DFT results

Q: What does r²SCAN+rVV10 give for Rb3TeS2 (P-62m)?
A: The electrons per atom (filled shells, Rb 4p) is 6.0, the band centre from the valence band top (filled shells, Rb 4p) is -11.14 eV, the electrons per atom (filled shells, Te 5s) is 1.8, the band centre from the valence band top (filled shells, Te 5s) is -10.18 eV, the electrons per atom (filled shells, Te 5p) is 4.8 and the band centre from the valence band top (filled shells, Te 5p) is -1.55 eV.

Task: estimate the r2SCAN result for Ba6Ga5N (R-3c).
Answer: electrons per atom (filled shells, Ba 5p) 5.9, band centre from the Fermi level (filled shells, Ba 5p) -14.11 eV, electrons per atom (filled shells, Ga 4s) 1.3, band centre from the Fermi level (filled shells, Ga 4s) -5.61 eV, electrons per atom (filled shells, Ga 4p) 2.6 and band centre from the Fermi level (filled shells, Ga 4p) -1.82 eV

Task: estimate the r²SCAN+U result for Na2BaCoV2O8 (P-3).
Answer: electrons per atom (filled shells, Ba 5p) 5.9, band centre from the valence band top (filled shells, Ba 5p) -11.05 eV, electrons per atom (filled shells, Co 3d) 7.1, band centre from the valence band top (filled shells, Co 3d) -2.53 eV, electrons per atom (filled shells, V 3d) 3.0 and band centre from the valence band top (filled shells, V 3d) -3.73 eV

Q: What does r²SCAN+rVV10 give for C₁₂H₁₅N₃S₂ (Cc, no. 9)?
A: The electrons per atom (filled shells, S 3p) is 3.8 and the band centre from the valence band top (filled shells, S 3p) is -3.83 eV.

Q: What does r2SCAN give for V12Ge3As (Pmmm)?
A: The electrons per atom (filled shells, As 4s) is 1.5, the band centre from the Fermi level (filled shells, As 4s) is -12.51 eV, the electrons per atom (filled shells, As 4p) is 3.8 and the band centre from the Fermi level (filled shells, As 4p) is -4.80 eV.

Task: estimate the r2SCAN result for HfCo2Zn (P4/mmm).
Answer: electrons per atom (filled shells, Hf 5d) 3.4, band centre from the Fermi level (filled shells, Hf 5d) -2.87 eV, electrons per atom (filled shells, Co 3d) 8.0, band centre from the Fermi level (filled shells, Co 3d) -2.04 eV, electrons per atom (filled shells, Zn 3d) 9.9 and band centre from the Fermi level (filled shells, Zn 3d) -7.29 eV

Q: What does r2SCAN give for CuFeTi₄ (P4/mmm, no. 123)?
A: The electrons per atom (filled shells, Ti 3d) is 3.0, the band centre from the Fermi level (filled shells, Ti 3d) is -1.36 eV, the electrons per atom (filled shells, Fe 3d) is 7.0, the band centre from the Fermi level (filled shells, Fe 3d) is -1.80 eV, the electrons per atom (filled shells, Cu 3d) is 9.7 and the band centre from the Fermi level (filled shells, Cu 3d) is -3.44 eV.

Task: estimate the r²SCAN+U result for VMgLiF₆ (P4₂nm, no. 102).
Answer: electrons per atom (filled shells, V 3d) 2.9, band centre from the valence band top (filled shells, V 3d) -2.37 eV, electrons per atom (filled shells, F 2p) 5.7 and band centre from the valence band top (filled shells, F 2p) -4.76 eV

Task: estimate the r²SCAN+rVV10 result for Sn₃SeS₃ (P2₁/m, no. 11).
Answer: electrons per atom (filled shells, Sn 5s) 1.6, band centre from the Fermi level (filled shells, Sn 5s) -6.74 eV, electrons per atom (filled shells, Sn 5p) 1.9, electrons per atom (filled shells, Se 4p) 4.5, band centre from the Fermi level (filled shells, Se 4p) -3.32 eV and electrons per atom (filled shells, S 3p) 4.6

Q: What does r2SCAN give for RhMnAs₂ (Pmc2₁, no. 26)?
A: The electrons per atom (filled shells, Mn 3d) is 5.6, the band centre from the Fermi level (filled shells, Mn 3d) is -3.15 eV, the electrons per atom (filled shells, Rh 4d) is 8.3, the band centre from the Fermi level (filled shells, Rh 4d) is -3.12 eV, the electrons per atom (filled shells, As 4s) is 1.7 and the band centre from the Fermi level (filled shells, As 4s) is -11.92 eV.

Task: estimate the r2SCAN result for Rh₂CeO₅ (Pnma, no. 62).
Answer: electrons per atom (filled shells, Ce 5d) 1.3, band centre from the valence band top (filled shells, Ce 5d) -4.76 eV, electrons per atom (filled shells, Ce 4f) 0.9, band centre from the valence band top (filled shells, Ce 4f) -2.04 eV, electrons per atom (filled shells, Rh 4d) 7.2 and band centre from the valence band top (filled shells, Rh 4d) -2.68 eV

Q: What does r2SCAN give for CuPd₁₄Cr (P4/mmm, no. 123)?
A: The electrons per atom (filled shells, Cr 3d) is 4.7, the band centre from the Fermi level (filled shells, Cr 3d) is -2.02 eV, the electrons per atom (filled shells, Pd 4d) is 9.3, the band centre from the Fermi level (filled shells, Pd 4d) is -2.62 eV, the electrons per atom (filled shells, Cu 3d) is 9.8 and the band centre from the Fermi level (filled shells, Cu 3d) is -1.97 eV.